Computed values

Crystal & Space group & Case & Method & Remark & Result \\
\hline
monoclinic InGa$_3$O$_6$ & Cm, #8 & +1.5% biaxial strain in the (001) plane & DFT-PBE & - & strain energy 4.308 meV/atom; avg. in-plane stress (+ = tension) 4.082 GPa \\
monoclinic Ti$_5$Nb$_2$N$_7$ & C2/m, #12 & +2.25% biaxial strain in the (010) plane & PET-OMat-S (machine-learned potential) & - & strain energy 15.22 meV/atom; avg. in-plane stress (+ = tension) 10.41 GPa \\
tetragonal Li$_4$SrSe$_2$I$_2$ & P4/mmm, #123 & +1% uniaxial strain along [110] & PET-OMAD-S (machine-learned potential) & - & strain energy 0.334 meV/atom; uniaxial tensile stress (negative in compression) 0.414 GPa \\
trigonal LuF$_3$ & P-3m1, #164 & +3% shear strain between [1-100] and [11-20] & PBEsol+D3(BJ) & - & strain energy 2.307 meV/atom; shear component of the stress tensor 1.847 GPa \\
trigonal Te & - & -2.25% biaxial strain in the (0001) plane, other dimensions held & PET-OMat-S+D3(BJ) (machine-learned potential) & - & strain energy 7.095 meV/atom; avg. in-plane stress (+ = tension) -1.667 GPa \\
monoclinic Sc$_2$O$_3$ & - & +3% uniaxial strain along [001] & DFT-PBEsol & - & strain energy 8.623 meV/atom; uniaxial tensile stress (negative in compression) 8.466 GPa \\
trigonal ZrMoCN & P3m1, #156 & -3% uniaxial strain along [0001] & DFT-PBEsol & doubtful & strain energy 9.687 meV/atom \\
rutile MoO$_2$ & P4$_2$/mnm, #136 & +2.4% uniaxial strain along [001] & CHGNet 0.3.0 (machine-learned potential) & - & strain energy 3.571 meV/atom; uniaxial tensile stress (negative in compression) 3.353 GPa \\
monoclinic BaCaSb$_4$ & Pm, #6 & -3% biaxial strain in the (100) plane & PET-OMAD-S (machine-learned potential) & - & strain energy 10.64 meV/atom; avg. in-plane stress (+ = tension) -1.844 GPa \\
monoclinic ZrHfGe$_2$Si$_2$ & C2, #5 & -1.5% uniaxial strain along [001] & PET-MAD-S 1.6 (machine-learned potential) & - & strain energy 2.672 meV/atom; uniaxial tensile stress (negative in compression) -3.403 GPa \\
PtNi3Al4 & P4/mmm & +1.8% shear strain between [001] and [110] & PET-MAD-S 1.6 (machine-learned potential) & - & strain energy 1.406 meV/atom; shear component of the stress tensor 1.981 GPa \\
WZrS3Se & P3m1 & -1.2% biaxial strain in the (0001) plane & GFN1-xTB (tight binding) & doubtful: it relaxed to a cell whose proportions differ from the given one's by over 8% & strain energy 3.297 meV/atom; avg. in-plane stress (+ = tension) -2.360 GPa \\